Calculated properties

## ordered Sn$_{0.25}$Ge$_{0.5}$Si$_{0.25}$O$_2$ (space group No. 25)
r2SCAN results
hole mass (harmonic mean over directions): 1.389 m_e
energy relative to the Imm2 order: 2.040 meV/atom

## tin cadmium telluride SnCdTe$_2$, two-dimensional (2D) nanosheet
r2SCAN results
hole mass (harmonic mean over directions): 0.784 m_e

## strontium titanium tin oxide Sr$_2$TiSnO$_6$ (space group No. 87), (001) in-plane biaxial strain of +1.2%
PBE results
remark: doubtful
hole mass (harmonic mean over directions): 1.656 m_e

## CaB$_2$SnO$_6$ (space group No. 148), at a pressure of 6 GPa
optB88-vdW results
hole mass (harmonic mean over directions): 2.880 m_e